Computed values

Calculations on Sn$_2$AsTe [R3m] with r2SCAN+SOC yield a density of states N(E) averaged over approximately E$_F$ ± 0.4 eV of 0.430 states/eV per atom.

With rev-vdW-DF2, we obtain for a bismuth-on-selenium substitution (site 5 of 5) in Pt$_5$S$_3$Se$_5$Te$_2$ [P3m1] (20% Bi) a density of states N(E) averaged over approximately E$_F$ ± 0.4 eV of 0.299 states/eV per atom.

With hybrid DFT (HSE06), we obtain for Ba$_2$Au$_4$In$_3$Sb [P$\bar{4}$m2] a density of states N(E) averaged over approximately E$_F$ ± 0.4 eV of 0.450 states/eV per atom.

With DFT (r2SCAN), we obtain for MnNiZn6 [P4/mmm] a density of states N(E) averaged over approximately E$_F$ ± 0.4 eV of 0.327 states/eV per atom, a spin polarization ratio near the Fermi energy of -8.20 % and a maximum site-projected spin moment of 3.612 Bohr magnetons.

Calculations on a neutral Pt vacancy (site 2 of 2) in Ti2Pt2S3Se5 [Pm] (24-atom cell) with r2SCAN+D3(BJ) yield a density of states N(E) averaged over approximately E$_F$ ± 0.4 eV of 0.311 states/eV per atom.

With DFT (PBEsol), we obtain for Sc$_4$AsS$_2$ [Cmcm] a density of states N(E) averaged over approximately E$_F$ ± 0.4 eV of 0.585 states/eV per atom.

Calculations on ordered La$_4$As$_{2.5}$P$_{0.5}$ [I$\bar{4}$] with LAK yield a density of states N(E) averaged over approximately E$_F$ ± 0.4 eV of 0.832 states/eV per atom.

Calculations on Zr$_3$Ti$_3$CoSe$_2$ [P$\bar{6}$2m] with DFT (r2SCAN) yield a density of states N(E) averaged over approximately E$_F$ ± 0.4 eV of 0.743 states/eV per atom.

Calculations on Zr$_3$C$_2$Si [P6$_3$/mmc] with r2SCAN+SOC yield a density of states N(E) averaged over approximately E$_F$ ± 0.4 eV of 0.279 states/eV per atom.

With DFT (r2SCAN), we obtain for W$_2$CoPt$_5$ [Amm2] a density of states N(E) averaged over approximately E$_F$ ± 0.4 eV of 0.731 states/eV per atom.

With hybrid DFT (HSE06), we obtain for Fe5Al8 [I-43m] a density of states N(E) averaged over approximately E$_F$ ± 0.4 eV of 0.294 states/eV per atom, a spin polarization ratio near the Fermi energy of -6.58 % and a maximum site-projected spin moment of 2.862 Bohr magnetons.

With hybrid DFT (HSE06), we obtain for a neutral palladium vacancy defect (next to 2 Fe and 10 Pd) in FePd$_7$ [I4/mmm] (32-atom cell) a density of states N(E) averaged over approximately E$_F$ ± 0.4 eV of 0.454 states/eV per atom, a spin polarization ratio near the Fermi energy of -48.73 %, a total spin magnetic moment of the cell of 23.92 Bohr magnetons and a maximum site-projected spin moment of 3.835 Bohr magnetons.

With SCAN+rVV10, we obtain for a neutral Cu-on-Rh antisite (4-fold site) in Sc2Rh5CuB2 [P4/mbm] (40-atom cell) a density of states N(E) averaged over approximately E$_F$ ± 0.4 eV of 0.448 states/eV per atom.

Calculations on TiSnS4 [P21/c] with r2SCAN+SOC yield a density of states N(E) averaged over approximately E$_F$ ± 0.4 eV of 0.304 states/eV per atom.

Calculations on CaPt$_2$AlGe [P4/nmm] with hybrid DFT (HSE06) yield a density of states N(E) averaged over approximately E$_F$ ± 0.4 eV of 0.450 states/eV per atom, a c$_{11}$ of 124.0 GPa, a c$_{12}$ of 72.37 GPa, a c$_{13}$ of 117.7 GPa, a c$_{33}$ of 176.7 GPa and a c$_{44}$ of 42.88 GPa.

With DFT (r2SCAN), we obtain for an indium-on-tantalum substitution (site 1 of 2) in 6R-tantalum(IV) sulfide [R3m] (1 in 8) a density of states N(E) averaged over approximately E$_F$ ± 0.4 eV of 0.419 states/eV per atom.

With r2SCAN+SOC, we obtain for CaAuIn$_2$ [Cmcm] a density of states N(E) averaged over approximately E$_F$ ± 0.4 eV of 0.307 states/eV per atom.

With PBEsol+SOC, we obtain for a zinc-on-silicon substitution (5-fold site) in NpIr$_2$Si$_2$ [P4/nmm] (25% Zn) (remark: not the ground state) a density of states N(E) averaged over approximately E$_F$ ± 0.4 eV of 1.391 states/eV per atom, a total spin magnetic moment of the cell of 6.056 Bohr magnetons, a maximum site-projected spin moment of 3.121 Bohr magnetons and a maximum absolute site-resolved orbital moment m$_{orb}$ of 3.495 Bohr magnetons.

Calculations on a neutral Ga-on-Ge antisite in Sr4Ga3Ge [Pmm2] (32-atom cell) with DFT (PBEsol) yield a density of states N(E) averaged over approximately E$_F$ ± 0.4 eV of 0.733 states/eV per atom.

With DFT (r2SCAN), we obtain for a neutral indium vacancy defect (site 3 of 3) in Au$_4$In$_7$Bi [P$\bar{4}$3m] (24-atom cell) a density of states N(E) averaged over approximately E$_F$ ± 0.4 eV of 0.339 states/eV per atom.

Calculations on a neutral native titanium interstitial in ZrTi$_2$VS$_8$ [P$\bar{1}$] (36-atom cell) with hybrid DFT (HSE06) yield a density of states N(E) averaged over approximately E$_F$ ± 0.4 eV of 0.080 states/eV per atom, a spin polarization ratio near the Fermi energy of 55.77 %, a total spin magnetic moment of the cell of 7 Bohr magnetons and a maximum site-projected spin moment of 2.021 Bohr magnetons.

Calculations on NbWV2O8 [Cm] with DFT (r2SCAN) yield a density of states N(E) averaged over approximately E$_F$ ± 0.4 eV of 0.267 states/eV per atom, a spin polarization ratio near the Fermi energy of 88.36 % and a maximum site-projected spin moment of 1.720 Bohr magnetons.

Calculations on an iron-on-nickel substitution in TiRh$_2$Ni [P4/mmm] (1 in 8) with HISS (remark: doubtful: it relaxed to a cell whose proportions differ from the given one's by over 8%) yield a density of states N(E) averaged over approximately E$_F$ ± 0.4 eV of 0.260 states/eV per atom, a spin polarization ratio near the Fermi energy of -33.35 %, a total spin magnetic moment of the cell of 15.8 Bohr magnetons and a maximum site-projected spin moment of 3.781 Bohr magnetons.

With SCAN+rVV10, we obtain for a tantalum-on-zirconium substitution (12-fold site) in Zr$_6$SiSb$_2$ [P31m] (1 in 18) a density of states N(E) averaged over approximately E$_F$ ± 0.4 eV of 0.684 states/eV per atom.

With DFT (r2SCAN), we obtain for neutral silver on the ruthenium site (next to 2 Co, 4 Nb and 6 Ru) in Nb$_3$Ru$_5$Co$_2$Ag$_2$ [Pm] (24-atom cell) a density of states N(E) averaged over approximately E$_F$ ± 0.4 eV of 0.654 states/eV per atom, a spin polarization ratio near the Fermi energy of -19.91 %, a total spin magnetic moment of the cell of 6.124 Bohr magnetons and a maximum site-projected spin moment of 1.722 Bohr magnetons.

Calculations on a vanadium-on-tantalum substitution in TaNb$_3$W$_3$Mo [R3m] (1 in 4) with hybrid DFT (HSE06) yield a density of states N(E) averaged over approximately E$_F$ ± 0.4 eV of 0.637 states/eV per atom.

Calculations on an iron-on-nickel substitution in PdNiZn$_5$ [P4/mmm] (1 in 4) with hybrid DFT (HSE06) yield a density of states N(E) averaged over approximately E$_F$ ± 0.4 eV of 0.286 states/eV per atom, a spin polarization ratio near the Fermi energy of -5.39 % and a maximum site-projected spin moment of 2.894 Bohr magnetons.

With DFT (PBEsol), we obtain for Y2PTe [Cmcm] a density of states N(E) averaged over approximately E$_F$ ± 0.4 eV of 0.383 states/eV per atom.

Calculations on In$_2$Ga$_2$STe$_3$ [R3m] with HSEsol yield a density of states N(E) averaged over approximately E$_F$ ± 0.4 eV of 0.314 states/eV per atom.

Calculations on a neutral Pd vacancy (site 3 of 3) in Sr4PtPd5P6 [Immm] (32-atom cell) with optB88-vdW yield a density of states N(E) averaged over approximately E$_F$ ± 0.4 eV of 0.359 states/eV per atom.

Calculations on Pd$_6$ZnIn$_5$ [C2/m] with BEEF-vdW yield a density of states N(E) averaged over approximately E$_F$ ± 0.4 eV of 0.342 states/eV per atom.

With AM05, we obtain for a hafnium-on-zirconium substitution in ZrTa$_2$SiC$_4$ [P3m1] (1 in 4) a density of states N(E) averaged over approximately E$_F$ ± 0.4 eV of 0.441 states/eV per atom.